Relaxed structures from a DFT study of N on O's site near the interface of SiO2 on the polar faces of GaN

They can include metastable forms and reference structures, such as a clean host or a free molecule. Learned potentials proposed many of the starting structures, and made any amorphous part.

A periodic cell (Ga79H6N76O72Si33, charge +2, net moment 1 μB), relaxed in r2SCAN:
266
Lattice="11.4786 0 0 -0.4415 11.4701 0 0.483 -0.349 25.1699" pbc="T T T"
N 2.289 8.85 0.427
N 8.438 7.214 0.515
N 4.579 11.121 0.606
N 9.369 4.191 0.697
N 6.236 4.887 0.746
N 3.207 5.736 0.716
N 0.104 6.488 0.717
N 5.391 8.017 0.687
N 1.874 0.463 0.837
N 0.996 3.473 0.844
N 10.696 9.57 0.816
N 7.706 10.358 0.837
N 10.3 1.192 0.899
N 7.184 1.931 0.895
N 4.097 2.729 0.97
Ga 10.238 7.743 1.25
Ga 4.057 9.355 1.216
Ga 3.703 0.889 1.347
Ga 8.001 5.438 1.266
Ga 1.869 7.067 1.263
Ga 7.177 8.557 1.328
Ga 1.015 10.093 1.31
Ga 6.746 0.121 1.383
Ga 8.964 2.438 1.429
Ga 2.747 4 1.436
Ga 11.109 4.744 1.359
Ga 4.983 6.206 1.37
Ga 0.549 1.707 1.491
Ga 5.867 3.192 1.523
Ga 9.44 10.894 1.486
N 1.886 7.051 3.248
N 10.238 7.78 3.241
N 4.078 9.322 3.218
N 6.74 0.124 3.344
N 3.664 0.894 3.33
N 11.134 4.728 3.318
N 8.047 5.5 3.257
N 4.974 6.26 3.313
N 7.176 8.541 3.281
N 1.009 10.074 3.274
N 0.57 1.681 3.415
N 8.94 2.442 3.385
N 5.856 3.195 3.439
N 2.753 3.982 3.371
N 9.405 10.849 3.412
Ga 3.204 5.774 3.946
Ga 0.108 6.526 3.899
Ga 8.495 7.264 3.934
Ga 5.4 8.053 3.92
Ga 2.336 8.82 3.926
Ga 10.731 9.544 3.941
Ga 1.899 0.379 3.96
Ga 10.277 1.173 4.019
Ga 7.18 1.903 4.006
Ga 4.071 2.682 3.999
Ga 0.987 3.476 3.994
Ga 9.364 4.242 3.96
Ga 6.304 5 3.978
Ga 7.624 10.319 3.968
Ga 4.532 11.083 3.956
N 1.883 0.383 5.917
N 7.164 1.917 5.945
N 0.986 3.465 5.929
N 9.361 4.247 5.914
N 6.294 5.005 5.928
N 3.218 5.765 5.895
N 0.117 6.524 5.875
N 8.495 7.278 5.9
N 5.415 8.052 5.895
N 2.339 8.831 5.891
N 10.738 9.559 5.898
N 7.625 10.325 5.925
N 4.535 11.092 5.923
N 10.275 1.165 5.968
N 4.066 2.696 5.952
Ga 8.928 2.455 6.538
Ga 11.136 4.736 6.531
Ga 1.895 7.043 6.502
Ga 10.259 7.794 6.535
Ga 9.403 10.822 6.545
Ga 6.744 0.131 6.567
Ga 3.639 0.895 6.554
Ga 0.583 1.675 6.566
Ga 5.847 3.219 6.555
Ga 2.739 3.997 6.556
Ga 8.042 5.512 6.591
Ga 4.973 6.276 6.571
Ga 7.176 8.55 6.568
Ga 4.101 9.314 6.571
Ga 1.004 10.084 6.574
N 1.924 7.044 8.432
N 6.759 0.135 8.525
N 3.636 0.899 8.507
N 0.6 1.666 8.524
N 8.915 2.452 8.467
N 5.837 3.226 8.503
N 2.71 4.009 8.498
N 11.134 4.713 8.477
N 4.984 6.27 8.536
N 10.258 7.796 8.49
N 7.193 8.554 8.534
N 4.122 9.312 8.547
N 9.429 10.808 8.495
N 8.026 5.506 8.557
N 1.011 10.089 8.553
Ga 10.264 1.17 9.02
Ga 0.156 6.517 9.003
Ga 7.159 1.943 9.133
Ga 4.045 2.724 9.066
Ga 9.367 4.216 9.136
Ga 2.332 8.793 9.145
Ga 4.541 11.129 9.126
Ga 1.902 0.394 9.23
Ga 0.971 3.455 9.191
Ga 6.26 4.979 9.242
Ga 3.21 5.768 9.179
Ga 8.508 7.28 9.2
Ga 5.458 8.024 9.207
Ga 10.743 9.54 9.209
Ga 7.67 10.337 9.17
N 10.227 1.185 10.897
N 3.98 2.762 10.95
N 0.227 6.522 10.868
N 7.121 1.955 11.081
N 9.352 4.206 11.076
N 3.224 5.765 11.101
N 2.371 8.798 11.097
N 7.736 10.365 11.117
N 4.53 11.153 11.108
N 0.896 3.43 11.214
N 8.509 7.268 11.174
N 5.484 8.051 11.226
N 10.788 9.485 11.249
N 1.923 0.406 11.288
N 6.212 4.955 11.255
Ga 4.128 9.344 11.48
Ga 11.102 4.846 11.611
Ga 6.793 0.16 11.703
Ga 3.742 1.049 11.741
Ga 0.427 1.573 11.711
Ga 8.914 2.415 11.673
Ga 5.715 3.12 11.729
Ga 10.346 7.597 11.675
Ga 9.531 10.907 11.683
Ga 2.713 4.001 11.799
Ga 8.011 5.455 11.778
Ga 1.891 7.002 11.791
Ga 7.269 8.617 11.89
Ga 1.089 10.037 11.916
Ga 4.911 6.274 11.956
O 10.633 6.053 13.059
O 10.953 0.322 13.19
O 4.891 2.043 13.203
H 2.729 3.95 13.324
H 1.691 6.929 13.302
O 6.642 -0.176 13.442
O 8.929 1.988 13.436
O 8.178 5.338 13.57
O 7.422 8.933 13.683
O 1.463 9.777 13.67
O 4.789 6.407 13.777
Si 9.608 5.588 14.246
Si 9.818 0.928 14.257
Si 7.078 10.35 14.4
Si 4.974 2.427 14.805
O 8.495 11.121 14.762
O 6.067 3.646 14.867
Si 2.408 9.513 14.925
O 3.565 10.653 14.949
O 10.132 4.245 14.952
O 3.135 8.079 14.953
Si 3.938 6.679 15.12
O 3.519 2.904 15.328
O 2.835 5.487 15.339
O 9.654 6.828 15.295
O 10.585 1.676 15.47
O 5.457 1.204 15.737
O 0.983 3.507 15.66
O 6.11 10.226 15.711
Si 10.895 3.207 15.923
Si 2.498 4.012 15.915
Si 4.76 11.087 15.97
O 7.404 5.83 16.055
Si 6.789 4.305 16.165
O 1.55 9.63 16.31
Si 8.542 6.944 16.448
O 4.818 6.805 16.516
O 7.902 3.271 16.707
O 8.212 8.529 16.659
O 10.459 9.994 16.733
O 5.626 4.45 17.294
Si 9.006 9.703 17.444
Si 0.434 9.824 17.403
O 10.359 3.36 17.464
O 2.611 4.083 17.509
O 4.242 10.816 17.48
O 8.06 10.979 17.677
Si 5.286 5.95 17.831
O 9.143 6.503 17.89
Si 8.831 3.199 18.042
N 0.475 8.265 18.348
O 0.832 10.896 18.533
O 6.61 6.442 18.674
O 8.604 1.817 18.837
Si 2.786 4.842 18.894
O 4.053 5.85 18.873
O 9.538 9.285 18.943
Si 4.878 -0.163 19.01
Si 7.996 0.333 18.997
O 8.363 4.368 19.075
Si 8.135 5.971 19.056
O 6.408 0.318 19.161
O 1.464 5.764 19.203
O 3.953 1.144 19.273
Si 0.995 7.194 19.718
O 2.96 3.675 19.964
O 4.037 10.042 19.979
Si 1.176 -0.063 20.104
O 2.234 8.093 20.173
O 1.641 1.462 20.317
Si 3.147 2.114 20.301
O 8.141 11.04 20.311
Si 9.461 10.128 20.353
O 8.583 6.625 20.456
O 10.692 11.154 20.547
O 11.212 7.075 20.694
Si 2.886 9.41 20.928
O 1.691 10.489 21.013
Si 9.73 7.347 21.328
O 9.499 8.943 21.431
O 3.99 2.197 21.664
O 5.32 0.021 22.341
O 3.228 8.886 22.418
Si 4.836 1.473 22.815
O 9.639 6.749 22.838
O 5.694 8.955 23.406
O 4.912 4.458 23.508
O 11.05 4.594 23.528
O 1.123 7.635 23.482
O 6.057 2.227 23.575
O 9.769 2.228 23.612
O 8.356 4.422 23.631
O 2.317 5.029 23.552
O 1.108 1.166 23.707
O 6.951 6.558 23.656
O 7.776 -0.251 23.793
O 4.252 6.903 23.795
O 8.3 8.633 23.808
Si 2.295 8.683 23.767
O 1.682 10.197 23.839
O 9.9 10.644 23.81
Ga 5.591 10.695 23.788
O 3.686 1.059 23.949
Ga 0.757 5.889 23.934
Si 9.783 3.768 24.039
Ga 6.6 4.001 23.965
Si 8.5 7.047 23.954
Ga 10.842 0.888 24.093
Si 3.765 5.369 24.088
Si 5.712 7.554 24.086
Si 2.309 0.277 24.247
Si 8.433 10.165 24.235
H 7.635 1.552 25.038
H 1.492 3.075 24.99
H 11.12 9.341 24.969
H 4.653 2.407 25.125

A periodic cell (Ga79H6N76O72Si33, charge +3), relaxed in r2SCAN:
266
Lattice="11.4786 0 0 -0.4415 11.4701 0 0.483 -0.349 25.1699" pbc="T T T"
N 2.268 8.868 0.416
N 8.41 7.244 0.521
N 4.556 11.146 0.602
N 9.347 4.21 0.707
N 3.188 5.757 0.722
N 0.081 6.503 0.715
N 5.367 8.04 0.689
N 1.857 0.48 0.825
N 0.977 3.489 0.85
N 6.217 4.91 0.759
N 10.676 9.587 0.811
N 7.684 10.371 0.822
N 10.279 1.205 0.901
N 7.166 1.949 0.898
N 4.076 2.747 0.975
Ga 10.219 7.761 1.246
Ga 4.03 9.377 1.208
Ga 3.681 0.907 1.35
Ga 7.982 5.461 1.272
Ga 1.844 7.089 1.255
Ga 7.151 8.577 1.334
Ga 0.998 10.11 1.297
Ga 6.725 0.136 1.376
Ga 8.946 2.455 1.432
Ga 2.727 4.02 1.439
Ga 11.091 4.762 1.359
Ga 4.96 6.231 1.374
Ga 0.532 1.719 1.487
Ga 5.848 3.209 1.526
Ga 9.416 10.906 1.481
N 1.87 7.061 3.249
N 10.223 7.79 3.243
N 4.062 9.334 3.219
N 6.726 0.132 3.342
N 3.649 0.903 3.334
N 11.12 4.736 3.324
N 8.033 5.51 3.266
N 4.959 6.271 3.321
N 7.159 8.552 3.286
N 0.994 10.084 3.269
N 0.556 1.688 3.415
N 8.926 2.449 3.39
N 5.843 3.203 3.444
N 2.739 3.991 3.378
N 9.388 10.856 3.41
Ga 3.187 5.785 3.949
Ga 0.094 6.535 3.901
Ga 8.482 7.274 3.938
Ga 5.383 8.065 3.926
Ga 2.321 8.83 3.926
Ga 10.718 9.552 3.941
Ga 1.885 0.385 3.963
Ga 10.264 1.177 4.021
Ga 7.167 1.908 4.01
Ga 4.058 2.688 4.005
Ga 0.972 3.482 3.998
Ga 9.351 4.249 3.965
Ga 6.289 5.008 3.985
Ga 7.61 10.327 3.973
Ga 4.518 11.09 3.959
N 1.876 0.382 5.922
N 0.978 3.463 5.936
N 9.353 4.245 5.92
N 6.286 5.005 5.936
N 3.209 5.767 5.903
N 0.109 6.525 5.881
N 8.487 7.279 5.905
N 5.405 8.053 5.903
N 2.331 8.832 5.894
N 10.73 9.56 5.9
N 7.618 10.325 5.931
N 4.527 11.092 5.928
N 10.269 1.163 5.973
N 7.157 1.915 5.95
N 4.059 2.694 5.96
Ga 8.921 2.453 6.547
Ga 11.127 4.737 6.536
Ga 1.884 7.049 6.508
Ga 10.25 7.798 6.539
Ga 6.735 0.13 6.578
Ga 3.631 0.893 6.565
Ga 0.576 1.672 6.575
Ga 5.84 3.218 6.564
Ga 2.732 3.997 6.561
Ga 8.036 5.512 6.599
Ga 4.964 6.278 6.579
Ga 7.167 8.551 6.576
Ga 4.09 9.316 6.581
Ga 0.995 10.085 6.582
Ga 9.395 10.822 6.555
N 1.925 7.037 8.444
N 6.758 0.123 8.535
N 3.634 0.887 8.519
N 0.602 1.652 8.535
N 8.915 2.438 8.476
N 5.839 3.212 8.511
N 2.712 3.998 8.505
N 11.133 4.702 8.486
N 4.983 6.259 8.547
N 10.257 7.787 8.494
N 7.191 8.544 8.541
N 9.429 10.797 8.507
N 8.028 5.495 8.563
N 4.118 9.303 8.56
N 1.01 10.078 8.562
Ga 10.265 1.157 9.036
Ga 0.152 6.509 9.003
Ga 7.16 1.928 9.149
Ga 4.047 2.71 9.075
Ga 9.365 4.199 9.149
Ga 4.541 11.118 9.145
Ga 0.974 3.441 9.195
Ga 6.263 4.963 9.25
Ga 3.206 5.757 9.181
Ga 8.508 7.269 9.208
Ga 5.458 8.015 9.219
Ga 2.33 8.789 9.167
Ga 10.746 9.528 9.226
Ga 7.669 10.325 9.185
Ga 1.905 0.377 9.251
N 10.238 1.163 10.914
N 0.239 6.503 10.87
N 3.991 2.741 10.957
N 7.128 1.933 11.095
N 9.361 4.178 11.089
N 3.236 5.739 11.111
N 2.373 8.785 11.128
N 7.74 10.343 11.132
N 4.535 11.135 11.124
N 0.91 3.41 11.216
N 8.515 7.249 11.181
N 5.488 8.034 11.232
N 1.932 0.38 11.32
N 6.226 4.931 11.253
N 10.799 9.46 11.263
Ga 4.136 9.327 11.51
Ga 11.115 4.819 11.613
Ga 6.798 0.141 11.729
Ga 0.44 1.554 11.713
Ga 8.92 2.387 11.702
Ga 5.723 3.1 11.743
Ga 10.35 7.575 11.684
Ga 9.533 10.88 11.701
Ga 3.752 1.032 11.767
Ga 2.724 3.975 11.804
Ga 8.019 5.435 11.788
Ga 1.898 6.988 11.782
Ga 7.271 8.594 11.907
Ga 4.931 6.25 11.956
Ga 1.087 10.016 11.988
O 10.662 6.015 13.059
O 10.934 0.24 13.207
O 4.895 2.029 13.213
H 2.746 3.907 13.33
H 1.715 6.866 13.302
O 8.902 1.885 13.446
O 6.184 11.238 13.459
O 8.201 5.331 13.576
O 7.411 8.893 13.703
O 1.435 9.726 13.749
O 4.851 6.335 13.768
Si 9.647 5.505 14.241
Si 9.813 0.852 14.282
Si 7.056 10.303 14.431
Si 4.98 2.407 14.821
O 8.479 11.059 14.82
O 6.089 3.611 14.887
O 10.141 4.112 14.865
O 3.204 8.041 14.867
Si 2.405 9.437 14.993
O 3.524 10.618 15.035
Si 3.984 6.636 15.095
O 2.854 5.462 15.289
O 3.532 2.89 15.353
O 9.768 6.671 15.357
O 10.602 1.603 15.476
O 0.995 3.469 15.644
O 5.469 1.171 15.725
O 6.093 10.189 15.746
Si 10.912 3.141 15.904
Si 2.5 4.006 15.914
Si 4.747 11.069 16.011
O 7.475 5.742 16.091
Si 6.799 4.24 16.206
O 1.612 9.395 16.426
O 4.871 6.765 16.481
Si 8.642 6.817 16.487
O 8.397 8.438 16.607
O 10.59 10.166 16.669
O 7.877 3.171 16.757
O 5.621 4.418 17.313
Si 9.191 9.654 17.274
O 10.357 3.328 17.434
O 2.585 4.147 17.5
Si 0.514 9.868 17.472
O 4.265 10.873 17.536
O 8.179 10.792 17.714
Si 5.291 5.93 17.832
O 9.166 6.423 17.961
Si 8.854 3.111 18.058
O 1.015 11.106 18.398
N 11.434 8.602 18.583
O 6.627 6.373 18.693
O 8.709 1.686 18.819
O 4.034 5.926 18.839
O 9.97 9.081 18.835
Si 2.708 4.989 18.854
Si 8.098 0.203 18.991
O 1.41 5.986 19.001
Si 4.939 -0.131 19.067
O 8.375 4.268 19.108
Si 8.136 5.877 19.1
O 6.52 0.218 19.198
O 4.092 1.236 19.35
Si 0.817 7.368 19.616
O 2.929 3.818 19.942
Si 1.318 0.043 19.983
O 4.08 10.054 19.997
O 2.123 8.204 20.066
O 8.299 10.803 20.219
O 1.699 1.579 20.252
Si 3.192 2.256 20.276
Si 9.698 10.049 20.336
O 10.825 11.163 20.406
O 8.574 6.558 20.5
O 11.229 6.903 20.74
Si 2.859 9.427 20.867
O 1.779 10.626 20.971
Si 9.771 7.234 21.348
O 9.671 8.861 21.379
O 3.983 2.338 21.679
O 5.321 0.105 22.324
O 3.172 8.876 22.364
Si 4.801 1.547 22.804
O 9.631 6.733 22.883
O 5.645 8.992 23.418
O 4.9 4.491 23.517
O 11.045 4.583 23.54
O 1.078 7.659 23.496
O 9.724 2.239 23.631
O 6.026 2.274 23.596
O 8.342 4.451 23.641
O 2.295 5.043 23.564
O 1.08 1.191 23.712
O 6.923 6.586 23.662
Si 2.267 8.7 23.728
O 7.746 -0.226 23.787
O 4.225 6.925 23.795
O 8.285 8.658 23.76
O 1.673 10.22 23.819
Ga 5.555 10.739 23.775
O 9.87 10.669 23.784
O 3.658 1.093 23.927
Ga 0.731 5.905 23.919
Si 9.762 3.782 24.047
Ga 6.589 4.05 23.976
Si 8.473 7.074 23.961
Ga 10.817 0.907 24.092
Si 3.74 5.393 24.093
Si 5.681 7.585 24.086
Si 2.288 0.3 24.23
Si 8.405 10.185 24.216
H 7.623 1.574 25.041
H 1.471 3.096 24.994
H 11.101 9.35 24.962
H 4.634 2.425 25.13

A periodic cell (Ga79H6N76O72Si33, charge +1, net moment 2 μB), relaxed in r2SCAN:
266
Lattice="11.4786 0 0 -0.4415 11.4701 0 0.483 -0.349 25.1699" pbc="T T T"
N 2.313 8.841 0.423
N 8.463 7.206 0.511
N 4.603 11.112 0.605
N 9.393 4.182 0.69
N 6.261 4.877 0.741
N 3.231 5.725 0.712
N 0.129 6.478 0.715
N 5.415 8.008 0.685
N 1.899 0.454 0.831
N 1.02 3.463 0.841
N 10.721 9.562 0.812
N 7.729 10.35 0.831
N 10.324 1.183 0.895
N 7.209 1.921 0.891
N 4.122 2.718 0.967
Ga 4.081 9.345 1.222
Ga 8.026 5.428 1.27
Ga 1.893 7.056 1.268
Ga 10.264 7.735 1.255
Ga 7.202 8.549 1.333
Ga 1.04 10.084 1.314
Ga 6.77 0.113 1.389
Ga 3.727 0.88 1.355
Ga 8.989 2.429 1.432
Ga 2.772 3.989 1.439
Ga 11.133 4.733 1.363
Ga 5.007 6.195 1.372
Ga 0.574 1.697 1.494
Ga 5.892 3.181 1.524
Ga 9.464 10.885 1.489
N 1.91 7.042 3.245
N 10.262 7.771 3.238
N 4.101 9.313 3.216
N 6.764 0.116 3.343
N 3.689 0.885 3.329
N 11.158 4.718 3.316
N 8.071 5.49 3.253
N 4.998 6.25 3.309
N 7.199 8.533 3.278
N 1.033 10.065 3.272
N 0.595 1.671 3.412
N 8.964 2.433 3.382
N 5.88 3.186 3.435
N 2.777 3.972 3.368
N 9.429 10.84 3.409
Ga 3.227 5.765 3.947
Ga 0.131 6.517 3.902
Ga 8.518 7.255 3.934
Ga 5.423 8.044 3.922
Ga 2.359 8.811 3.928
Ga 10.753 9.536 3.943
Ga 1.922 0.371 3.963
Ga 10.3 1.165 4.021
Ga 7.204 1.896 4.008
Ga 4.096 2.674 4
Ga 1.01 3.468 3.995
Ga 9.387 4.234 3.962
Ga 6.328 4.992 3.979
Ga 7.648 10.311 3.971
Ga 4.555 11.074 3.959
N 1.909 0.372 5.915
N 7.19 1.907 5.943
N 4.092 2.685 5.949
N 1.011 3.454 5.926
N 9.386 4.236 5.911
N 6.319 4.994 5.925
N 3.243 5.755 5.891
N 0.141 6.513 5.873
N 8.52 7.268 5.896
N 5.44 8.041 5.892
N 2.365 8.82 5.888
N 10.762 9.549 5.895
N 7.651 10.315 5.924
N 4.56 11.081 5.921
N 10.3 1.155 5.966
Ga 8.955 2.444 6.536
Ga 11.162 4.723 6.528
Ga 1.921 7.029 6.5
Ga 10.285 7.781 6.532
Ga 9.43 10.811 6.542
Ga 6.771 0.12 6.565
Ga 3.666 0.884 6.551
Ga 0.609 1.663 6.562
Ga 5.874 3.208 6.553
Ga 2.765 3.986 6.551
Ga 8.069 5.5 6.588
Ga 4.999 6.263 6.567
Ga 7.203 8.538 6.565
Ga 4.127 9.302 6.568
Ga 1.03 10.071 6.569
N 1.947 7.034 8.429
N 6.784 0.126 8.523
N 3.661 0.89 8.504
N 0.624 1.657 8.521
N 8.941 2.442 8.466
N 5.863 3.216 8.502
N 2.737 3.999 8.493
N 11.158 4.704 8.474
N 5.007 6.26 8.533
N 10.281 7.785 8.488
N 7.217 8.545 8.531
N 4.145 9.303 8.545
N 1.034 10.079 8.548
N 9.452 10.8 8.494
N 8.052 5.496 8.555
Ga 10.286 1.162 9.014
Ga 0.178 6.509 8.996
Ga 7.184 1.936 9.127
Ga 4.068 2.718 9.058
Ga 9.39 4.208 9.13
Ga 2.352 8.783 9.136
Ga 4.565 11.12 9.117
Ga 1.925 0.384 9.216
Ga 0.996 3.449 9.178
Ga 6.284 4.973 9.233
Ga 3.233 5.761 9.171
Ga 8.53 7.271 9.192
Ga 5.481 8.014 9.196
Ga 10.765 9.531 9.197
Ga 7.692 10.328 9.163
N 10.254 1.173 10.896
N 4.007 2.75 10.945
N 0.247 6.511 10.864
N 7.148 1.944 11.079
N 9.376 4.195 11.075
N 3.246 5.756 11.097
N 2.393 8.789 11.091
N 7.76 10.355 11.114
N 4.556 11.141 11.104
N 0.925 3.422 11.206
N 8.532 7.257 11.174
N 5.509 8.04 11.221
N 10.812 9.476 11.242
N 1.948 0.394 11.282
N 6.238 4.946 11.253
Ga 4.152 9.329 11.461
Ga 11.128 4.831 11.598
Ga 6.819 0.148 11.694
Ga 3.766 1.035 11.721
Ga 0.458 1.568 11.687
Ga 8.941 2.404 11.666
Ga 5.742 3.109 11.713
Ga 10.371 7.588 11.655
Ga 9.558 10.894 11.673
Ga 2.74 3.99 11.788
Ga 8.038 5.44 11.77
Ga 1.915 6.988 11.781
Ga 4.934 6.26 11.941
Ga 7.295 8.605 11.879
Ga 1.114 10.024 11.902
O 10.667 6.026 13.061
O 10.968 0.295 13.193
O 4.916 2.035 13.201
H 2.754 3.937 13.316
H 1.714 6.933 13.293
O 6.668 -0.174 13.44
O 8.957 1.981 13.436
O 8.202 5.327 13.569
O 7.443 8.926 13.679
O 1.484 9.766 13.665
O 4.807 6.398 13.772
Si 9.634 5.573 14.237
Si 9.84 0.912 14.251
Si 7.099 10.344 14.391
Si 4.997 2.415 14.796
O 8.511 11.115 14.775
O 6.089 3.636 14.87
Si 2.428 9.502 14.916
O 3.582 10.645 14.948
O 10.145 4.237 14.971
O 3.158 8.07 14.966
Si 3.959 6.668 15.112
O 3.544 2.892 15.33
O 2.854 5.477 15.34
O 9.676 6.817 15.288
O 10.608 1.66 15.469
O 5.476 1.195 15.738
O 1.004 3.494 15.663
O 6.13 10.214 15.704
Si 10.915 3.19 15.921
Si 2.52 4 15.908
Si 4.783 11.077 15.961
O 7.425 5.818 16.058
Si 6.813 4.292 16.163
O 1.569 9.622 16.305
Si 8.566 6.932 16.44
O 4.84 6.788 16.513
O 7.925 3.259 16.709
O 8.233 8.516 16.658
O 10.478 9.987 16.732
O 5.654 4.435 17.299
Si 9.024 9.694 17.438
Si 0.454 9.814 17.397
O 10.384 3.337 17.468
O 2.636 4.07 17.504
O 4.268 10.802 17.475
O 8.076 10.968 17.676
Si 5.31 5.936 17.827
O 9.167 6.492 17.884
Si 8.855 3.186 18.042
N 0.495 8.254 18.341
O 0.852 10.886 18.529
O 6.632 6.431 18.674
O 8.621 1.806 18.841
Si 2.809 4.83 18.889
O 4.077 5.835 18.872
O 9.555 9.276 18.938
Si 4.897 -0.175 19.003
Si 8.014 0.322 18.998
O 8.39 4.358 19.073
Si 8.159 5.962 19.051
O 6.426 0.308 19.163
O 1.487 5.753 19.196
O 3.971 1.133 19.258
Si 1.016 7.183 19.71
O 2.976 3.662 19.96
O 4.053 10.034 19.975
Si 1.197 -0.076 20.1
O 2.257 8.081 20.162
O 1.666 1.447 20.316
Si 3.172 2.102 20.295
Si 9.482 10.118 20.349
O 8.159 11.027 20.309
O 8.607 6.618 20.45
O 10.71 11.148 20.537
O 11.235 7.063 20.687
Si 2.906 9.396 20.927
O 1.705 10.47 21.008
Si 9.754 7.336 21.327
O 9.528 8.932 21.424
O 4.027 2.184 21.648
O 5.334 0.003 22.347
O 3.25 8.865 22.41
Si 4.862 1.461 22.813
O 9.659 6.739 22.833
O 5.716 8.945 23.402
O 4.936 4.448 23.503
O 11.072 4.592 23.519
O 2.343 5.023 23.544
O 1.148 7.627 23.478
O 6.087 2.216 23.562
O 9.803 2.223 23.599
O 8.379 4.407 23.62
O 1.13 1.149 23.695
O 6.976 6.552 23.652
O 7.798 -0.263 23.78
O 4.278 6.892 23.791
O 8.328 8.627 23.798
Si 2.323 8.671 23.771
O 1.723 10.191 23.827
O 9.921 10.639 23.799
Ga 5.613 10.684 23.797
O 3.703 1.066 23.94
Ga 0.783 5.879 23.94
Si 9.808 3.761 24.036
Ga 6.623 3.988 23.968
Si 8.524 7.042 23.956
Ga 10.867 0.88 24.097
Si 3.79 5.359 24.089
Si 5.736 7.546 24.088
Si 2.335 0.27 24.245
Si 8.456 10.159 24.233
H 7.66 1.541 25.034
H 1.517 3.065 24.987
H 11.145 9.331 24.965
H 4.673 2.394 25.122
